| Crystal | Space group | Case | Functional | Remark | Valence band maximum below the vacuum level [eV] |
|---|---|---|---|---|---|
| stibnite Sb₂S₃ | - | atomically thin sheet, 2-layer stack | HSE06@PBE | - | 5.8 |
| PVS₄ | C2/m, #12 | atomically thin sheet, layer count 1 | HSE12s | doubtful | 6.6 |
| ordered Cd₀.₈Hg₀.₂Se₀.₂Te₀.₈ | Cm, #8 | (010) surface, 4.5 Å slab | DFT (PBEsol) | - | 5.4 |
| ordered MoS₀.₅SeTe₀.₅ | - | atomically thin sheet | N12-SX | doubtful | 5.6 |